Calculated properties

r²SCAN run on K2Th2P3F (space group P-6m2, No. 187) finished: calculated density = 4.97 g cm⁻³, signed distance to the hull of all other phases (positive above) = 82 meV/atom, cohesion energy = 4.74 eV atom⁻¹
rev-vdW-DF2 run on ZrGeTe4 (space group Cmc21) finished: calculated density = 6.31 g cm⁻³
r²SCAN+rVV10 run on CsCuZrCl6 (space group R3m, No. 160) finished: calculated density = 3.10 g cm⁻³, signed distance to the hull of all other phases (positive above) = 56 meV/atom, cohesion energy = 3.97 eV atom⁻¹
PBE run on D022 VAl3 finished: calculated density = 3.71 g cm⁻³, signed distance to the hull of all other phases (positive above) = -94 meV/atom, cohesion energy = 4.21 eV atom⁻¹, DOS at E_F = 0.22 per eV per atom
r²SCAN run on Li2CaIr2 (space group I4/mmm, No. 139) finished: calculated density = 8.27 g cm⁻³, signed distance to the hull of all other phases (positive above) = 501 meV/atom, cohesion energy = 3.76 eV atom⁻¹, DOS at E_F = 0.59 per eV per atom
r²SCAN+rVV10 run on K3Pd4Bi4 (space group Pm, No. 6) finished: calculated density = 7.11 g cm⁻³, signed distance to the hull of all other phases (positive above) = 85 meV/atom, cohesion energy = 3.11 eV atom⁻¹, DOS at E_F = 0.30 per eV per atom
r²SCAN run on BaSrNb2O6 (space group P4/mmm, No. 123) finished: calculated density = 6.25 g cm⁻³, signed distance to the hull of all other phases (positive above) = 2 meV/atom, cohesion energy = 6.48 eV atom⁻¹, DOS at E_F = 0.24 per eV per atom
r²SCAN run on TiMoRu2As2 (space group P-4m2, No. 115) finished: calculated density = 8.21 g cm⁻³, cohesion energy = 5.28 eV atom⁻¹
r²SCAN run on AlBr2F (space group Cmc21) finished: calculated density = 2.46 g cm⁻³, signed distance to the hull of all other phases (positive above) = 64 meV/atom, cohesion energy = 3.84 eV atom⁻¹
r²SCAN run on Cs2Na3(CN2)2(N3) (space group Fmm2, No. 42) finished: calculated density = 3.30 g cm⁻³, cohesion energy = 4.22 eV atom⁻¹
r²SCAN+rVV10 run on Sr2VN3 (space group C2/c, No. 15) finished: calculated density = 4.68 g cm⁻³, signed distance to the hull of all other phases (positive above) = -207 meV/atom, cohesion energy = 5.28 eV atom⁻¹
r²SCAN run on CuBe4 (space group P-3m1, No. 164) finished: calculated density = 3.71 g cm⁻³, signed distance to the hull of all other phases (positive above) = 148 meV/atom, cohesion energy = 3.76 eV atom⁻¹, DOS at E_F = 0.17 per eV per atom